Calculated properties

Formula & Symmetry & Case & Method & Remark & Result \\
\hline
clean NiAl(110) slab & - & S atom (in OS; bonded to O, and to Ni and Al of the surface) of reacted SOCl2 (split into OS (on Al and Ni) and 2 × Cl (on Al and Ni)), at a coverage of 1.08/nm² & PBEsol ΔSCF on r2SCAN+rVV10 geometries & its lab check passed, but had no case like this; other products may be lower & core-level S 2p3/2 binding energy (from the Fermi level, calibrated to one measured line) 162.70 eV \\
amorphous In-Ga-Zn oxide (In:Ga:Zn = 5:1:3) & - & Zn atom (bonded to 3 O; to 4 O without the defect; 1.90 Å from the defect) at an O vacancy holding one H (charge -1; as H on metal; the missing O was bonded to 1 Ga and 2 Zn; nearest metals In at 1.6 Å, In at 1.8 Å, Zn at 1.9 Å, Zn at 3.5 Å and In at 3.6 Å) & LAK on r2SCAN geometries & such values missed their lab check; a learned potential made the glass; it may ionize in a larger cell; metals trap two of the electrons, and in HSE06 such forms are almost never as stable as charge +1 & quadrupole coupling C_Q of ⁶⁷Zn 43.1 MHz \\
BN adsorbed on Al-terminated RuAl(100) & - & - & r2SCAN+rVV10//rev-vdW-DF2 & the same calculation in rev-vdW-DF2 missed its lab check & formation energy (against BH3(g), NH3(g) and H2(g)) -0.33 eV \\
amorphous SiO2 with 4.1 OH per nm² & - & Si atom (in C3H7Cl2Si; bonded to C and 2 Cl, and to O of the surface) of the adsorbed product of the step O-H* + Si(nPr)Cl3 → O-Si(nPr)Cl2* + HCl, coverage 0.69 per nm² & r2SCAN+rVV10 & one small patch, and a learned potential made the glass; the surface is metastable, as it has a lower form; the product may have lower forms & bond length Si-C 1.84 Å; shortest bond length Si-Cl 2.04 Å; longest bond length Si-Cl 2.07 Å; bond length Si-O (to the surface) 1.61 Å; height above the adsorbate-free surface's top heavy atom 0.5 Å \\
amorphous Si3N4 with 4.3 NH2 and 4.3 NH per nm² & - & reaction Ru(chd)(CO)3 → Ru(chd)(CO)2* + CO (Ru(chd)(CO)3 = tricarbonyl(1,3-cyclohexadiene)ruthenium) at a full inhibitor layer of butanal (bound by butanal → C4H8O*; 0.9 per nm²), 1.16 nm² cell & ωB97M-V//r2SCAN+rVV10 & not checked against measurements; its edge-sharing tetrahedra may be unusually reactive; one patch of a glass that a learned potential made; the slab has a lower form & reaction energy (from the separated reactants to the adsorbed products) -0.13 eV; reaction energy (from the separated reactants to the separated products) 0.12 eV \\
Re_Ta in a-Ru$_{50}$Ta$_{50}$ & - & site average & r2SCAN & a learned potential made the glass & Bader charge of Re -0.41 e; Bader volume of Re 18.1 Å³; magnetic moment of Re 0.0 μB; distance from Re to its nearest atom 2.59 Å \\
the aqueous oxidation of the Si-H bond of SiH3-H by peracetic acid & - & 3 further explicit waters, etchant at 1 mol/L, one-step oxidation & ωB97M-V/SMD//B3LYP-D4 & this method missed its lab check & Gibbs energy barrier at 25 °C (largest rise from the reactants or any minimum reached first) 136.9 kJ/mol; log10 of the Eyring rate per bond in s⁻¹ (25 °C, 1 mol/L of etchant) -11.2; log10 of the second-order Eyring rate constant per bond in L mol⁻¹ s⁻¹ (25 °C, dilute limit) -11.2 \\
gas-phase EI fragmentation pathway WF$_{5}$(SH) + e⁻ → [WF$_{5}$]⁺ + SH + 2e⁻ & - & - & r2SCAN-D4//ωB97X-D3(BJ) & not checked against measurements & thermochemical threshold energy at 0 K 11.37 eV \\
the gas-phase dissociative electron attachment e⁻ + OsO2F2 → OsOF2 + O⁻ & - & - & ωB97M-V//ωB97X-D3(BJ) & not checked against measurements & thermochemical threshold energy at 0 K 2.96 eV \\
Cu & Fm-3m, No. 225 & atomic O adsorbate on the (111)-oriented surface, unreconstructed vicinal (557), A-type steps, 12.4 Å terraces, one O per 7.6 Å of step, O in an hcp site at the step, bound to 2 edge and 1 terrace Cu atoms & PBEsol & - & height above the unrelaxed step edge 1.07 Å; offset from the unrelaxed step edge towards the lower terrace -0.63 Å; shortest O-Cu distance 1.85 Å \\
[Zn(HSO$_{4}$)(H$_{2}$O)$_{5}$]⁺(aq) & - & octahedral, singlet, ligand bound by 1 sulfuryl O, protonated at sulfuryl O; ligand, in any protonation state: sulfate & ωB97M-V/SMD//B3LYP-D4 with no outer waters & - & HOMO energy -10.802 eV; LUMO energy (may be a diffuse state) 0.313 eV; continuum solvation energy -513.6 kJ/mol; dipole moment (about the center of mass) 26.23 D \\
RhAl (CsCl prototype), Σ5 (310)[001] symmetric tilt grain boundary, interstitial H & - & one segregated atom for every 0.84 nm² of boundary & PBEsol & not checked against measurements & segregation energy from an interstitial site in bulk RhAl (negative if bound) (most stable site) -1.42 eV \\
gas-phase reaction Al(CH3)2Cp → Al(CH3) + cyclo[CH(CH3)CHCHCHCH] & - & - & r2SCAN+rVV10//PBE0-D3(BJ) & the same calculation in ωB97M-V missed its lab check on main-group barriers & activation enthalpy at 298 K (one step) 296.9 kJ/mol \\
the reaction Rh(MeCp)(chd)* + O* → Rh(MeCp)* + cyclo[CH(O)CHCH2CH2CHCH]* on Rh(211) & - & chd: 1,3-cyclohexadiene & harmonic transition-state theory on RPBE//rev-vdW-DF2 & the barrier may be too low, as DFT didn't follow the whole path; a lower minimum lies just before the saddle; DFT didn't follow the whole path & log10 of the forward rate constant in s⁻¹ (200 °C, per site at unit coverages) -4.3; log10 of the forward rate constant in s⁻¹ (300 °C, per site at unit coverages) -1.3; log10 of the forward rate constant in s⁻¹ (400 °C, per site at unit coverages) 0.8 \\
hydrogen ingress at the (100) face of iridium & - & H coverage 1.7 atoms/nm², from the most stable surface site to the most stable subsurface site up to 2.15 Å deep & RPBE on rescaled rev-vdW-DF2 geometries & the real surface reconstructs, unlike this one; not fully relaxed & overall barrier (without zero-point energy) 1.92 eV \\
gaseous dmae & - & name: 2-dimethylaminoethoxyl radical & r2SCAN-D4//ωB97X-D3(BJ) & not checked against measurements & vertical ionization energy 8.02 eV; adiabatic ionization energy (the cation is rearranged) 5.23 eV; vertical electron affinity 1.24 eV; anion vertical detachment energy 1.85 eV \\